First-principles data

Mo2MgO4(100) in Fd-3m by r2SCAN+U => ionization potential (IP) 4.00 eV
AlZr3C2 MAX phase by DFT-r2SCAN => volume per atom 16.0 Å^3/atom
TaCu3Te2S2 in Cmm2 by Boltzmann equation in r2SCAN+rVV10 => wave-like tunneling fraction of the lattice thermal conductivity at 300 K from the Boltzmann transport equation with r2SCAN 0.80 %, ratio of maximum to minimum directional lattice thermal conductivity at 300 K from the Boltzmann transport equation with the r2SCAN functional 1.18, lattice thermal conductivity along the least conductive direction at 300 K (BTE, r2SCAN) 4.93 W/m·K, mean phonon Γ/ω (r2SCAN+vdW, 300 K) 1.7 %, average κ_lat (r2SCAN+vdW, 300 K) 5.43 W/m·K
InZnAgTe3 in I-42d, carriers: electrons by DFT-HSE06 => minimum eigenvalue of the electron effective mass tensor at the HSE06 level 0.10 m_e, me* (HSE06, heaviest direction) 0.10 m_e, assured HSE06 electron DOS effective mass 0.09 m_e, electron complexity factor (HSE06) 0.9, assured HSE06 conduction-band complexity factor 0.9, smallest HSE06 direct gap between the first and second conduction bands near the band edge 0.91 eV